CoPa2ZrS5 (Cmc21) / DFT (r2SCAN) / plasma frequency 1.51 eV / rms Fermi velocity 2.16 ×10⁵ m/s / resistivity times mean free path 52.7 ×10⁻¹⁶ Ω m² / lowest plasma frequency 0.46 eV / highest plasma frequency 2.41 eV / resistivity times mean free path along best axis 22.1 ×10⁻¹⁶ Ω m²
LaMn3Ge2 (P63/mmc) / DFT (r2SCAN) / resistivity times mean free path along worst axis 23.0 ×10⁻¹⁶ Ω m² / spin polarisation of current 22 %
C12H12Cl2GaN (P21) / r²SCAN+rVV10 / electron density of states mass 6.3 m_e / effective density of conduction states at 300 K 4e+20 per cm³ / distance to the next conduction band 0.00 eV / hole mass 40 m_e / hole density of states mass 19 m_e / effective density of valence states at 300 K 2.1e+21 per cm³
LaNiRhSnAs (P4/nmm) / DFT (r2SCAN) / mean Bader basin volume (La) 21.4 Å³ / mean Bader basin volume (Ni) 13.9 Å³ / mean Bader basin volume (Rh) 21.1 Å³ / mean Bader basin volume (Sn) 21.5 Å³ / mean Bader basin volume (As) 19.4 Å³